Calculated properties

CHCHO* on Ir(211) / RPBE//rev-vdW-DF2 (remark: the same calculation in rev-vdW-DF2 missed its lab check) / formation energy E_f with respect to gaseous CH4, H2O and H2 2.48 eV
chlorine interstitial defect in a-Ga-Zn-O, Ga/Zn = 1/1, form at this site for q = -1: chloride ion, bonds: Cl–Zn 2.32 Å and Cl–Ga 2.63 Å, EC − EF = 0 eV, reference: ½Cl2 / HSE06 (relaxed in HSE06) (remark: a learned potential made the glass; not checked against measurements; one site in one model) / formation energy at charge -1 -1.36 eV
intact N2 molecule in the interstitial space of amorphous In–Ga–Zn oxide (In/Ga/Zn = 5/1/6), at a site beside a void where it rests at charge 0 as an N2 molecule, with N bonded to Zn at 2.13 Å, and N bonded to In at 2.56 Å, Fermi level at the conduction band minimum, against N2 gas / DFT (r2SCAN) (remark: a learned potential made the glass; not checked against measurements; without dispersion; one site in one model) / formation energy at charge 0 0.97 eV
cyclo[C(C(C)(CH))CCC(CH3)(O)CHCH]/Ru(10-11) adsorption system / RPBE//rev-vdW-DF2 (remark: the same calculation in rev-vdW-DF2 missed its lab check) / formation energy E_f with respect to gaseous CH4, H2O and H2 13.53 eV
Al(hfac)(CH3) adsorbed on Rh(111), hfac: hexafluoroacetylacetonate / rev-vdW-DF2 (remark: this method missed its lab check) / formation energy relative to Al(s), CH4(g), H2O(g), HF(g) and H2(g) 5.83 eV
C2 adsorbate on the Co/Si-terminated CoSi2(110) facet / optB88-vdW//rev-vdW-DF2 (remark: the same calculation in rev-vdW-DF2 missed its lab check) / E_f (vs. CH4(g), H2(g)) 3.76 eV
interstitial O in amorphous InGaZnO4, at a site where it rests at charge 0 as a peroxide ion, with O bonded to Ga at 1.98 Å, Zn at 2.23 Å, In at 2.25 Å, and O bonded to Ga at 1.97 Å, Zn at 2.43 Å, Fermi level at the conduction band minimum, against ½O2 / hybrid DFT (HSE06) (remark: a learned potential made the glass; not checked against measurements, and a related check on crystals missed; one site in one model) / formation energy at charge 0 1.23 eV / formation energy at charge -2 -1.47 eV
Al(CH3)2* on Mo(111) / RPBE//rev-vdW-DF2 (remark: the same calculation in rev-vdW-DF2 missed its lab check) / formation energy E_f with respect to solid aluminum and gaseous CH4 and H2 -0.20 eV
SiH2OC(CH3)(CHC(CH3)(O))* on Si-terminated PtSi(011) (b < a < c setting) / rev-vdW-DF2 (remark: this method missed its lab check; some starts fell apart, so it may be short-lived) / formation energy (gas-phase reference states: CH4, H2O, SiH4, H2) 2.37 eV
CCHCHCCHC* on Ni(111) / RPBE//rev-vdW-DF2 (remark: the same calculation in rev-vdW-DF2 missed its lab check) / E_f (vs. CH4(g), H2(g)) 9.20 eV
H2O impurity (one molecule, intact or as two OH) in amorphous 1:4:1 In-Ga-Zn oxide, at a site beside a void where it rests at charge 0 as a whole molecule, with O bonded to In at 2.31 Å, Fermi level at the conduction band minimum, against water vapour / HISS (remark: a learned potential made the glass; not checked against measurements, and a related check on crystals missed; without dispersion; one site in one model) / formation energy at charge 0 -0.05 eV
O vacancy near the amorphous Hf0.5Zr0.5O2/amorphous SiO2 interface, with the Fermi level at the a-Hf0.5Zr0.5O2 VBM and O2 molecules as reference state, 3.1 Å into a-SiO2 from interface 1, 2 silicon neighbors / hybrid DFT (HSE06) (remark: one site in one model; not converged with the cell's size; not checked against measurements) / formation energy of the defect with charge q = +2 0.25 eV
SiCl3 adsorbed on Co(0001) / rev-vdW-DF2 (remark: this method missed its lab check) / formation energy E_f with respect to gaseous HCl, SiH4 and H2 -3.83 eV
SiCl2CH3 adsorbed on Si-terminated Mo3Si(110) / rev-vdW-DF2 (remark: this method missed its lab check) / formation energy (gas-phase reference states: CH4, SiH4, HCl, H2) -2.68 eV
CH3CO adsorbed on Ni/Si-terminated NiSi(111) / rev-vdW-DF2 (remark: this method missed its lab check) / formation energy E_f with respect to gaseous CH4, H2O and H2 1.01 eV
intact O2 molecule in the interstitial space of amorphous In–Ga–Zn oxide (In/Ga/Zn = 5/1/3), at a site beside a void where it rests at charge 0 as a triplet O2 molecule, with O bonded to Zn at 2.47 Å, In at 2.64 Å, and O bonded to Zn at 2.40 Å, Fermi level at the conduction band minimum, against O2 gas / DFT (r2SCAN) (remark: a learned potential made the glass; not checked against measurements, and a related check on crystals missed; without dispersion; one site in one model) / formation energy at charge 0 1.26 eV
oxygen interstitial defect in a-In-Zn-O, In/Zn = 2/1, at a site where it rests at charge 0 as a peroxide ion, with O bonded to In at 2.26 Å, In at 2.31 Å, In at 2.34 Å, and O bonded to In at 2.22 Å, In at 2.33 Å, Zn at 2.47 Å, Fermi level at the conduction band minimum, against ½O2 / DD-PBE0 (remark: a learned potential made the glass; not checked against measurements, and a related check on crystals missed; one site in one model) / formation energy at charge 0 0.53 eV / formation energy at charge -2 -1.29 eV
adsorbed Ta(NH)F5 on ε-TaN(10-11) (N termination) / RPBE//rev-vdW-DF2 (remark: the same calculation in rev-vdW-DF2 missed its lab check; some starts fell apart, so it may be short-lived) / energy of formation from Ta(s), HF(g), NH3(g) and H2(g) -7.63 eV
F on O's site in amorphous Ga-Zn oxide (Ga:Zn = 1:5), at an O site originally bonded to Ga at 1.82 Å, Zn at 1.96 Å, Zn at 2.02 Å, Zn at 2.38 Å, Fermi level at the conduction band minimum, against ½F2 and ½O2 / DFT (r2SCAN) (remark: a learned potential made the glass; not checked against measurements; one site in one model) / formation energy at charge +1 -0.66 eV / formation energy at charge -1 0.27 eV
F on O's site in amorphous In-Ga oxide (In:Ga = 3:1), mean over sites, Fermi level at the conduction band minimum, against ½F2 and ½O2 / HISS (remark: a learned potential made the glass; not checked against measurements; some sites trap no further electrons; some of its traps are shallow in r2SCAN, and may ionise in a larger cell) / formation energy at charge -1 1.38 eV
HfCl2 adsorbed on Hf/N-terminated HfN(100) / optB88-vdW//rev-vdW-DF2 (remark: the same calculation in rev-vdW-DF2 missed its lab check) / formation energy E_f with respect to solid hafnium and gaseous HCl and H2 -4.52 eV
oxygen interstitial defect in amorphous In-Ga-Zn oxide of metal composition In:Ga:Zn = 4:2:3, at a site where it rests at charge 0 as a peroxide ion, with O bonded to In at 2.12 Å, In at 2.20 Å, In at 2.55 Å, and O bonded to Zn at 1.94 Å, In at 2.18 Å, Ga at 2.23 Å, Fermi level at the conduction band minimum, against ½O2 / HISS (remark: a learned potential made the glass; not checked against measurements, and a related check on crystals missed; one site in one model) / formation energy at charge 0 0.66 eV
cyclo[CH(SiI)CHCHCHCH] adsorbed on Si-terminated NbSi2(10-12) / optB88-vdW//rev-vdW-DF2 (remark: the same calculation in rev-vdW-DF2 missed its lab check) / formation energy (gas-phase reference states: HI, SiH4, CH4, H2) 3.74 eV
interstitial O2 in amorphous In-Zn-O (In:Zn = 1:2), at a site beside a void where it rests at charge 0 as a triplet O2 molecule, with O bonded to Zn at 2.17 Å, Zn at 2.43 Å, and O bonded to no metal, Fermi level at the conduction band minimum, against O2 gas / DFT (r2SCAN) (remark: a learned potential made the glass; not checked against measurements, and a related check on crystals missed; without dispersion; one site in one model; in a larger cell the conduction band may take its electrons) / formation energy at charge -2 0.19 eV
adsorbed CH3N(CH)CH2 on the Ni-terminated (100) surface of δ-Ni2Si (axis convention b < a < c) / optB88-vdW//rev-vdW-DF2 (remark: the same calculation in rev-vdW-DF2 missed its lab check) / formation energy E_f with respect to gaseous CH4, NH3 and H2 2.98 eV
V_O near the interface of amorphous HfO2 deposited on monolayer WSe2, depth 2.0 Å in a-HfO2 from interface 2, 3-fold Hf-coordinated site, EF = EV(1L-WSe2), O2 molecule as reference / HSE06+D3(BJ) (remark: one site in one model; not checked against measurements) / formation energy of the defect with charge q = +1 4.50 eV
atomic Ti adsorbed on Si-terminated C54-TiSi2(111) / rev-vdW-DF2 (remark: this method missed its lab check) / formation energy referenced to solid Ti -0.23 eV
O-site F dopant in a-Ga2O3, site: O, original coordination: 3 Ga (1.86, 1.89, 1.96 Å), Fermi level: CBM, reference states: ½F2 and ½O2 / HISS (remark: a learned potential made the glass; not checked against measurements; one site in one model; includes a lasting rearrangement of the glass) / formation energy at charge -1 0.32 eV
an O vacancy near the interface of amorphous HfO2 on amorphous InGaZnO4, 2.8 Å into the amorphous InGaZnO4 from interface 2, at a site bonded to 1 Ga + 2 In + 1 Zn, Fermi level at the VBM of amorphous InGaZnO4, against O2 molecules / hybrid DFT (HSE06) (remark: one site in one model; not checked against measurements) / formation energy of the defect with charge q = 0 3.79 eV
interstitial O2 in amorphous In-Ga-O (In:Ga = 1:2), void-adjacent site where it sits as triplet O2 in charge state 0, neither O bonded to a metal, EF at the CBM, relative to O2 gas / HISS (remark: a learned potential made the glass; not checked against measurements, and a related check on crystals missed; without dispersion; one site in one model) / formation energy at charge 0 1.18 eV
CH3CH2CH2CH2 adsorbed on Al-terminated γ-TiAl(110) / optB88-vdW//rev-vdW-DF2 (remark: the same calculation in rev-vdW-DF2 missed its lab check) / E_f (vs. CH4(g), H2(g)) 2.29 eV
germanium vacancy close to the interface between SiO2 and Si0.75Ge0.25(001) strained to the Si lattice constant, 2.1 Å into the Si0.75Ge0.25 from interface 1, at a site bonded to 1 Ge + 3 Si, Fermi level at the VBM of Si0.75Ge0.25, against Ge / hybrid DFT (HSE06) (remark: one site in one model; the defect moves or rebonds away from this site; includes a wider rearrangement of the stack; not checked against measurements) / formation energy of the defect with charge q = 0 1.94 eV